Formula & Symmetry & Functional & Result \\
\hline
Cs₂SrThSe₄ & P2/m, no. 10 & r2SCAN+rVV10 & me* along b 0.43 m_0; electron effective mass along [101] 0.57 m_0; electron effective mass along an axis tilted 6 degrees from [101̄] 2.3 m_0 \\
Cs₄EuMg₃F₁₂ & R3̄m, no. 166 & r²SCAN & me* (∥ ab) 0.49 m_0; electron effective mass along [001] 0.44 m_0 \\
Li₂AgPuBr₈ & P1̄, no. 2 & r2SCAN+rVV10 & electron effective mass along an axis tilted 2 degrees from [11̄0] 0.46 m_0; effective electron mass at 20° to the ab-plane normal 5.8 m_0; electron effective mass along an axis tilted 17 degrees from [111] 38 m_0 \\
Pb₃CuO₄ & Cmcm, no. 63 & r2SCAN+rVV10 & effective electron mass in the a direction 0.84 m_0; electron effective mass along [001] 1.2 m_0; me* along b 22 m_0 \\
BaB₂S₄ & Cc, no. 9 & r²SCAN & conduction-band effective mass at 8° from the a axis 0.77 m_0; effective electron mass at 8° to the ab-plane normal 1.4 m_0; me* along b 4.2 m_0 \\
Ba2CuGaS4 & P21/m & r²SCAN & electron effective mass along [001] 0.30 m_0; effective electron mass along a* 0.48 m_0; me* along b 0.77 m_0 \\
SrMgF₄ & P2₁/c, no. 14 & r²SCAN & conduction-band effective mass at 8° from the a axis 0.50 m_0; me* along b 0.53 m_0; effective electron mass at 8° to the ab-plane normal 0.54 m_0 \\
K₃TlNp₂O₉ & P3̄m1, no. 164 & r²SCAN & me* (∥ ab) 2.2 m_0; electron effective mass along [001] 1.1 m_0 \\
VP₄O₁₂ & C2/c, no. 15 & r2SCAN+U & conduction-band effective mass at 6° from the a axis 46 m_0 \\
RuGa₃ & P4₂/mnm, no. 136 & r²SCAN & me* (∥ ab) 1.0 m_0; electron effective mass along [001] 0.63 m_0 \\
K₃MgH₅ & I4/mcm, no. 140 & r²SCAN & me* (∥ ab) 1.1 m_0; electron effective mass along [001] 0.61 m_0 \\
Ba3Ce2ZrAs6 & C2/m & r2SCAN+rVV10 & electron effective mass along an axis tilted 11 degrees from [101] 0.99 m_0; me* along b 1.1 m_0; electron effective mass along an axis tilted 14 degrees from [101̄] 1.1 m_0 \\
(H₃O)₂H₂P₂O₆ & Pccn, no. 56 & r2SCAN+rVV10 & me* along b 0.90 m_0; electron effective mass along [001] 1.1 m_0; effective electron mass in the a direction 2.3 m_0 \\
Ca₂MnAs₂ & Ibam, no. 72 & r²SCAN & electron effective mass along [001] 0.54 m_0; me* along b 0.54 m_0; effective electron mass in the a direction 1.4 m_0 \\
Ge5F12 & P21/c & r2SCAN+rVV10 & me* along b 1.4 m_0; conduction-band effective mass normal to the (001) plane 1.5 m_0; effective electron mass in the a direction 4.5 m_0 \\
Gd₃BiO₇ & P1̄, no. 2 & r²SCAN & electron effective mass at 32° from the b axis 0.72 m_0; conduction-band effective mass at 28° from the a axis 0.86 m_0; effective mass of electrons (42° from the normal to the a–c plane) 1.0 m_0 \\
Dy3NiGaSe7 & P63 & r²SCAN & me* (∥ ab) 6.6 m_0; electron effective mass along [001] 5.5 m_0 \\
TlTaS3 & Pnma & r²SCAN & me* along b 0.35 m_0; electron effective mass along [001] 4.0 m_0; effective electron mass in the a direction 4.0 m_0 \\
Li₃RhO₄ & C2/m, no. 12 & r²SCAN & me* along b 6.1 m_0; conduction-band effective mass at 6° from the a axis 15 m_0 \\
Na₄Tb₃YSe₈ & R3̄m, no. 166 & r2SCAN+rVV10 & me* (∥ ab) 0.45 m_0; electron effective mass along [001] 0.67 m_0 \\
Nb₂Co₂AlBi & I4̄2d, no. 122 & r²SCAN & me* (∥ ab) 0.87 m_0; electron effective mass along [001] 0.66 m_0 \\
CaCr₂F₁₂ & P1̄, no. 2 & r2SCAN+U+rVV10 & electron effective mass along an axis tilted 16 degrees from [101] 8.0 m_0; electron effective mass along an axis tilted 21 degrees from [11̄0] 11 m_0; electron effective mass along an axis tilted 19 degrees from [111̄] 25 m_0 \\
RbNaLiSb & R3m, no. 160 & r2SCAN+rVV10 & me* (∥ ab) 0.20 m_0; electron effective mass along [001] 0.17 m_0 \\
Na3PaS4 & P2/c & r²SCAN & electron effective mass along [001] 9.9 m_0; effective electron mass along a* 27 m_0 \\